HSE06 on r²SCAN+rVV10 geometries predicts that monoclinic ZrO$_2$, space group P21/c, doped with strontium (3.12% of cation sites) and containing 1.56% compensating oxygen vacancies (epitaxial constraint: polar phase (111), biaxial strain +3%, orientation of lowest energy for this phase, 1 SQS, Zr$_{31}$SrO$_{63}$) (remark: not checked against measurements) has an energy above the polar Pca2_1 film of -42.3 meV per formula unit. PBEsol gives the Ruddlesden-Popper phase Ba$_2$HfO$_4$ (stress-free, space group I4/mmm, the ideal Ruddlesden-Popper cell's axes a ≤ b, single domain at 0 K and fixed strain) (remark: not checked against measurements) a dielectric constant along b between fields of ±1 MV/cm of 42.2, a field-induced polarization along b at 1 MV/cm of 3.65 μC/cm² and a volumetric capacitive energy density at 1 MV cm⁻¹ along b of 1.81 J/cm³. r²SCAN+rVV10 gives a free-standing (110) slab of polar orthorhombic (Pca21) Hf$_{0.5}$Zr$_{0.5}$O$_2$ with 8 cation layers (polar axis along c, alternating Hf and Zr planes, 1 HCl adsorbed per 37 Å² surface cell on each side) (remark: not checked against measurements) a mean bond distance for surface chlorine with 1 nearest-neighbour cation of 2.44 Å, a mean q$_{Bader}$ of surface Cl bound to 1 cation of -0.69 e, a mean d(M–O_3c) at the surface of 2.10 Å, a Bader partial charge averaged over surface oxygen atoms bridging 3 cations of -1.30 e, an average bond length d$_{avg}$ between surface OH and its 2 coordinating cations of 2.19 Å and a mean net Bader charge of OH bridging 2 cations at the surface of -0.70 e. HSE06 on r²SCAN geometries predicts that an In atom (bonded to 6 O at 2.12 to 2.29 Å) in amorphous In-Ga-O with In:Ga = 1:2 (defect-free quenched configuration #2) (remark: such values missed their lab check, which had only other elements; a learned potential made the glass) has a ¹¹⁵In quadrupolar coupling constant C_Q of 208 MHz. r2SCAN predicts that an O atom (bonded to 2 In and 1 Ga; 2.80 Å from the defect) at an O vacancy holding one H (charge -1; as H on metal; the missing O was bonded to 1 In and 2 Ga; nearest metals Ga at 1.9 Å, Ga at 2.1 Å, In at 2.2 Å, In at 3.5 Å and Ga at 3.7 Å) in amorphous In-Ga-O with In:Ga = 1:1 (remark: such values missed their lab check; a learned potential made the glass; metals trap two of the electrons, and in HSE06 such forms are almost never as stable as charge +1) has a ¹⁷O QCC (C_Q) of 5.35 MHz and a η$_Q$ of 0.43. scalar-relativistic Hartree-Fock predicts that an isolated neutral Ta–Ir atom pair (head-on approach along the lowest potential curve found, at the stated c.m. energy) (remark: not checked against measurements) has an internuclear separation at closest approach for E = 300 eV of 0.987 Å, an internuclear separation at closest approach for E = 1000 eV of 0.762 Å and an internuclear separation at closest approach for E = 3000 eV of 0.580 Å. DD-RSH-CAM predicts that a P$_{\mathrm{O}}$ center in WO$_3$ [P2$_1$/c] (Wyckoff position 4e, coordinated by 2 W at 1.97 Å on average) (remark: a lower state may be missing; not converged with the cell's size; this method missed its lab check) has a trap level E$_t$ − E$_v$ (3+/2+) of 3.43 eV and a trap depth E$_c$ − E$_t$ (3+/2+) of 0.46 eV. r²SCAN-D4//ωB97X-D3(BJ) gives gaseous Ti(NMe2)2(OH) (name: bis(dimethylamido)(hydroxo)titanium) (remark: not checked against measurements) a VIE of 5.95 eV and an ionization energy (adiabatic) of 5.82 eV. r²SCAN on r²SCAN+rVV10 geometries predicts that an N atom (bonded to 2 C and Si, and to Al of the surface; one of 2 alike) of intact adsorbed SiH(NMe2)3 on bare (110) face of NiAl (coverage = 1.08/nm2) (remark: at best metastable, as a reacted form is lower; the hole is probably overscreened in this small cell) has a final-state Bader charge of N, including the core-hole charge of -1.37 e and a core-hole-induced increase in the adsorbate's Bader electron count (overestimates CT) of 0.37. harmonic transition-state theory on r²SCAN+rVV10//rev-vdW-DF2 gives the elementary step CHCHCHCHC* + * → CHCHCHC* + CH* on Ir(111) (remark: the same calculation in rev-vdW-DF2 missed its lab check on barriers) a log₁₀ of the forward rate constant k$_f$ (s⁻¹) at 200 °C of 1.5, a log₁₀ of the forward rate constant k$_f$ (s⁻¹) at 300 °C of 3.6, a log₁₀ of the forward rate constant k$_f$ (s⁻¹) at 400 °C of 5.1 and a log10(k$_{rev}$/s⁻¹) at 300 °C, per site at unit coverages of 1.7. scalar-relativistic r²SCAN predicts that an isolated neutral Be–Cu atom pair (pair energy minus the sum of the isolated-atom energies, lowest state found) (remark: not checked against measurements) has a two-body interaction energy at 0.8 Å separation of 47.65 eV, a two-body interaction energy at 0.9 Å separation of 28.71 eV, a two-body interaction energy at 1 Å separation of 17.68 eV, a two-body interaction energy at 1.1 Å separation of 10.92 eV, a two-body interaction energy at 1.2 Å separation of 6.546 eV and a two-body interaction energy at 1.3 Å separation of 3.598 eV. HSE06 on r²SCAN geometries gives a Zn atom (neighbours O at 1.92, 1.97 and 2.03 Å; nearest metal Ga at 2.87 Å; 3.82 Å from the defect) at an O vacancy holding one H (charge 0; as H on metal; the missing O was bonded to 1 Ga and 3 Zn; nearest metals Ga at 1.6 Å, Zn at 1.8 Å, Zn at 2.2 Å, Zn at 3.7 Å and Zn at 3.8 Å) in amorphous InGaZnO4 of low density (4.75 g/cm³) (remark: a learned potential made the glass; this form is never the stable one in HSE06) a l = 0 component of the spin population in the atom's PAW augmentation sphere of 0.033 electrons, a p contribution to the atom's net spin in its projector augmented-wave (PAW) sphere of 0.036 electrons and an on-site d spin population (PAW sphere) of 0.015 electrons. DD-PBE0 on HSE06 geometries gives Vac$_{\mathrm{O}}$-Vac$_{\mathrm{Si}}$ in α-quartz SiO$_2$ (spin-1/2 center with charge +1 and roughly C1 symmetry) (remark: this charge is never the stable one) a N↑ − N↓ summed over all O atoms of 1.00 electrons and a N↑ − N↓ summed over all Si atoms of -0.01 electrons. r2SCAN gives a Si dangling bond bonded to two Si atoms and one Ge atom near the interface of a HfO$_2$/SiO$_2$ gate stack on strained Si$_{0.75}$Ge$_{0.25}$(001), Si$_{0.75}$Ge$_{0.25}$ at the in-plane lattice constant of Si (0.5 Å deep in Si$_{0.75}$Ge$_{0.25}$, from interface 1 at its top (001) face bordering SiO$_2$) (remark: one site in one model; the same calculation in HSE06 failed its lab check on Si and SiC) a (0/-1) charge transition level above the VBM of Si$_{0.75}$Ge$_{0.25}$ of 0.34 eV. LAK on r²SCAN geometries gives an O atom (bonded to 4 In; 2.70 Å from the defect) at an O vacancy holding one H (charge -1; as H on metal; the missing O was bonded to 3 In; nearest metals In at 1.9 Å, In at 2.0 Å, In at 2.4 Å, In at 2.7 Å and Zn at 4.0 Å) in amorphous In-Zn-O with In:Zn = 5:1 (remark: such values missed their lab check; a learned potential made the glass; the structure isn't a minimum in HSE06; it may ionize in a larger cell; metals trap two of the electrons, and in HSE06 such forms are almost never as stable as charge +1) a ¹⁷O QCC (C_Q) of -2.55 MHz. HSE06 predicts that a C$_{\mathrm{N}}$ center in sinoite (Si$_2$N$_2$O) (charge 0, spin 1/2, about C1 symmetry, nucleus: C with 3 Si at 1.80 to 1.81 Å, part of the defect and with the most spin) has a smallest-magnitude principal value of the ¹³C hyperfine tensor of -8.95 MHz, an A(¹³C) principal value (second largest in magnitude) of -9.04 MHz, a ¹³C hyperfine tensor eigenvalue with the largest absolute value of 192 MHz and a part of the ¹³C hyperfine constant a$_{iso}$ due to core-electron spin polarization of -75.8 MHz. HSE06 gives Cl adatom on freestanding monolayer 1T-SnS$_2$ (remark: such values missed their lab check) a trap level E$_t$ − E$_v$ (+/-) of 1.65 eV, a trap depth E$_c$ − E$_t$ (+/-) of 0.87 eV and a CTL (+1/-1) w.r.t. vacuum of -5.79 eV. harmonic transition-state theory on optB88-vdW//rev-vdW-DF2 predicts that the Ti(C$_6$H$_6$)(NH$_3$)* fragmentation step giving Ti(C$_6$H$_6$)* + NH$_3$* on a TiN(100) slab with an N/Ti mixed termination (remark: the same calculation in rev-vdW-DF2 missed its lab check on barriers; the saddle has no imaginary mode on a rigid slab) has a log₁₀ of the forward rate constant k$_f$ (s⁻¹) at 200 °C of 10.1, a log₁₀ of the forward rate constant k$_f$ (s⁻¹) at 300 °C of 10.5, a log₁₀ of the forward rate constant k$_f$ (s⁻¹) at 400 °C of 10.8 and a log10(k$_{rev}$/s⁻¹) at 300 °C, per site at unit coverages of 10.3. r²SCAN+rVV10 predicts that CF on fluorinated m-HfO$_2$($\bar{1}$11), surface F density 18.3 × 10¹⁴ cm⁻² (associative (non-dissociative) adsorption at 0.76 nm⁻²) (remark: the surface is metastable, as it has a lower form; at best metastable, as a reacted form is lower in r2SCAN+rVV10; a bond of the surface opens) has a net charge of the adsorbed species by Bader partitioning of 0.16 e, a change in vacuum level on adsorption of -0.14 eV and a size of the Hirshfeld-partitioned spin moment on the adsorbed species of 0.64 μ_B. r²SCAN+rVV10 gives one Na atom on a free-standing graphene monolayer with a divacancy and 4 substitutional N at its rim (remark: not checked against measurements; leaving the opening costs more) an activation energy for penetration of the sheet from the site where it lands of 1.01 eV. LAK on r²SCAN geometries predicts that an H atom (neighbours Ga at 1.64 Å (which has 3 O), Ga at 2.03 Å (4 O); nearest O at 2.50 and 2.62 Å) at an O vacancy holding two H (charge +2; as one H on metal and a hydroxyl; the missing O was bonded to 1 In and 3 Ga; nearest metals Ga at 1.9 Å, Ga at 2.2 Å, Ga at 2.3 Å, In at 2.5 Å and Ga at 3.6 Å) in amorphous In-Ga-O with In:Ga = 1:5 (remark: such values missed their lab check, which had only other elements; a learned potential made the glass) has a C_Q(²H) of 0.071 MHz and a η$_Q$ of 0.14. ωB97M-V//ωB97X-D3(BJ) gives the gas-phase dissociation ScEtCl2 → ScCl2 + C2H5 (remark: not checked against measurements; unsure, as CCSD(T) disagrees) a dissociation energy at 0 K of 2.85 eV. PBEsol predicts that Si segregated at the Σ5 (210)[001] symmetric tilt grain boundary in fcc Cu (0.86 nm² per solute atom) (remark: only its sign in r2SCAN was checked against measurements) has a solute-induced change in the work of separation per solute atom in the Rice-Wang model, lowest-energy site on either fracture surface (negative = embrittling) of -0.02 eV. ωB97M-V/C-PCM//B3LYP-D4 gives the aqueous oxidation of the Si-Si bond of SiH(SiH3)2-SiH3 (a cluster model of silicon) by HOCl (3 further explicit waters, etchant at 1 mol/L, one-step oxidation) (remark: this method missed its lab check) a Gibbs free energy of association of the separated reactants into the reactant complex at 25 °C of 32.6 kJ mol⁻¹, a Gibbs energy of the transition state relative to the separated reactants (2 Si-O bonds form, Si-Si breaks and O-Cl breaks, 25 °C) of 119.3 kJ/mol and a Gibbs energy ΔG of the post-reactive complex relative to the reactants at infinite separation (25 °C) of -378.0 kJ mol⁻¹.